Ti(OH)3-OTi(OH)3 (solvent: water), reactant, before attack at the bond written as a dash; B3LYP-D4/C-PCM; Ti-O distance (bond to the leaving group): 1.803 Å
the first intermediate in the aqueous cleavage of the Ti-O bond of Ti(OH)3-OTi(OH)3 (a cluster model of TiO2) by HO2⁻ (keeping its O-O bond), 3 further explicit waters, etchant at 1 mol/L, a path on which the metal first binds the new group; at this point: with the bond whole and a new group other than water on the metal; B3LYP-D4/C-PCM; Ti-O distance (bond to the leaving group): 1.919 Å